Calculated properties

r2SCAN run on amorphous 10:1:1 indium-gallium-zinc oxide, 12 O atoms (those within 4 Å of the defect) at interstitial H (charge -1; as H on metal; nearest metals In at 1.9 Å, In at 2.2 Å, In at 2.6 Å, In at 3.2 Å and In at 3.3 Å) (remark: not checked against measurements; a learned potential made the glass; usually not the lowest form at this charge; without the cell's charged background, about 0.2 eV higher per unit of positive charge) finished: average defect-induced change in the initial-state O 1s binding energy of the same atoms = -0.08 eV
r2SCAN+rVV10 run on S-site Fe in free-standing 2H-MoS2 single layer (remark: a lower bound, as the guest's own compounds aren't counted; not checked against measurements) finished: E_f (q = 0, Mo-rich, μ_Fe = μ(bcc Fe)) = 2.70 eV, E_f (q = 0, S-rich, μ_Fe = μ(bcc Fe)) = 4.09 eV
optB88-vdW//r2SCAN+rVV10 run on bare (0001) face of ruthenium, chlorotrimethylsilane adsorbed, 1.01 nm² cell (remark: not checked against measurements) finished: molecular E_ads, negative for exothermic adsorption = -0.76 eV
r2SCAN-D4//ωB97X-D3(BJ) run on gas-phase ligand exchange MoCp(CO)2(NO) + AlCl3 → MoCl(CO)2(NO) + AlCpCl2 (remark: not checked against measurements) finished: enthalpy change of the reaction at 298 K = 141.3 kJ/mol
optB88-vdW//rev-vdW-DF2 run on dissociation of adsorbed SiH3Cl into SiH2Cl* and H* on Si-terminated Mo3Si(110) (remark: the same calculation in rev-vdW-DF2 missed its lab check; the top lies below the separated reactants or products) finished: activation energy (Ea) relative to the adsorbed reactant state = 0.17 eV, saddle-point energy with respect to the gaseous reactant = -1.26 eV
B2GP-PLYP-D3(BJ)//ωB97X-D3(BJ) run on electron-induced dipolar dissociation of gaseous WI2 into I⁻ and WI⁺ (remark: not checked against measurements) finished: Eth (thermochemical, 0 K) = 7.93 eV
r2SCAN run on amorphous InGaZnO4 (a-InGaZnO4), O atom (of those within 4 Å) whose 1s level changes most at interstitial H (charge -1) (remark: such values missed their lab check; a learned potential made the glass; some sites aren't minima in HSE06; some sites include a lasting rearrangement of the glass; most sites probably have a lower form) finished: average absolute ¹⁷O quadrupole coupling constant C_Q for the 8 sites where O is bonded to 2 In and 1 Ga = 4.61 MHz, size of the quadrupole coupling C_Q of ¹⁷O (mean over the 5 sites where it's bonded to 2 In, 1 Ga and 1 Zn) = 3.34 MHz, size of the quadrupole coupling C_Q of ¹⁷O (mean over the 3 sites where it's bonded to 3 In) = 5.18 MHz, average absolute ¹⁷O quadrupole coupling constant C_Q for the 3 sites where O is bonded to 1 In and 2 Ga = 4.94 MHz, size of the quadrupole coupling C_Q of ¹⁷O (mean over the 4 sites where it's bonded to 1 In, 1 Ga and 1 Zn) = 4.12 MHz, size of the quadrupole coupling C_Q of ¹⁷O (mean over the 16 sites where it's bonded to 1 In, 1 Ga and 2 Zn) = 2.49 MHz
B2GP-PLYP-D3(BJ)//ωB97X-D3(BJ) run on dissociative attachment process e + HfF(OH)2 → F⁻ + Hf(OH)2 in the gas phase (remark: not checked against measurements) finished: Eth (thermochemical, 0 K) = 3.31 eV
BEEF-vdW on rev-vdW-DF2 geometries run on pristine TiN(100), ordered monolayer of the phosphonic acid C4H11O3P (R-PO(OH)2 → RPO3* + H2, R = butyl) (remark: not checked against measurements; a small difference, which magnifies errors) finished: incremental reaction energy per added molecule (3.20 → 3.74 nm⁻², negative if exothermic) = 0.4 eV, incremental reaction energy per added molecule (3.74 → 4.48 nm⁻², negative if exothermic) = -1.9 eV
B2GP-PLYP-D3(BJ)//ωB97X-D3(BJ) run on gas-phase dissociation AlCl2(Me-amd) → AlCl(Me-amd) + Cl, Me-amd: N,N'-dimethylacetamidinato (remark: not checked against measurements) finished: bond strength (BDE, 0 K) = 5.32 eV
HSE06 run on cubic magnesium oxide (No. 225), hydrogen at an interstitial site (H_i), charge 0, spin 1/2, about Td symmetry, nucleus: O with 1 H at 1.93 Å and 6 Mg at 2.06 to 2.19 Å, 1.93 Å from the atom with the most spin, mean of 4 alike (remark: this charge is never the stable one) finished: p-projected spin magnetization within the atom's PAW sphere = 0.093 electrons
r2SCAN+rVV10 run on amorphous HfO2 with 6.7 OH per nm², reaction O-H* + HfCp2Me2 → O-Hf(C5H5)2Me* + CH4 (HfCp2Me2 = bis(cyclopentadienyl)dimethylhafnium) at a full inhibitor layer of acetic acid (bound by AcOH + OH* → C2H3O2* + H2O; 6.7 per nm²), less one molecule per cell,, 1.19 nm² cell (remark: a surface atom is drawn up, over an unknown barrier; an unconfirmed saddle; one patch of a glass that a learned potential made) finished: Bader net atomic charge of the reacting O at the saddle point = -1.28 e, Bader net atomic charge of the reacting H at the saddle point = 0.46 e, Bader net atomic charge of the reacting Hf at the saddle point = 2.25 e, Bader net atomic charge of the reacting C at the saddle point = -0.40 e
transition-state theory on PBEsol with r2SCAN+rVV10's prefactor run on chlorine adatom on iridium (111) (remark: the same calculation in r2SCAN+rVV10 missed its lab check on barriers) finished: Γ_hop per path in the easiest direction at 25 °C = 8.4e+09 s⁻¹, Γ_hop per path in the easiest direction at 100 °C = 2.9e+10 s⁻¹, Γ_hop per path in the easiest direction at 250 °C = 1.2e+11 s⁻¹
r2SCAN on r2SCAN+rVV10 geometries run on amorphous Al2O3 with 7.2 F per nm², C atom (bonded to 3 H and Si; one of 3 alike) of intact adsorbed SiMe3Cl, coverage 0.90 per nm² (remark: one small patch, and a learned potential made the glass; the surface is metastable, as it has a lower form) finished: Bader effective charge of carbon in the ground state = -0.84 e, Bader charge of C with the core hole (hole charge included) = -1.43 e, screening electrons gained by the adsorbate with the core hole (Bader count, which overstates charge transfer) = 0.06, initial-state ΔBE(C 1s) range across like atoms (max − min) = 0.33 eV
r2SCAN on r2SCAN+rVV10 geometries run on amorphous Si44N62H26 (a model of SiN:H at 20 at.% H concentration), one He atom (remark: not checked against measurements; the glass is a bond-switching model) finished: median permeation barrier over 5 cells (highest point on the lowest-barrier path through the glass, relative to the free gas) = 0.74 eV, median diffusion barrier over 5 cells (highest point on the lowest-barrier path through the glass, relative to the lowest-energy site) = 0.63 eV
r2SCAN run on quartz (silica) (No. 154), vacancy-nitrogen pair (V_O–N_O), charge -1, atom: Si with 1 N at 1.62 Å, 2 O at 1.66 to 1.67 Å and 1 Si at 2.41 Å, 1.3 Å from the defect finished: ground-state partial charge on silicon from Bader analysis = 2.75 e, shift in the QTAIM atomic charge of Si from its value in the defect-free crystal = -0.48 e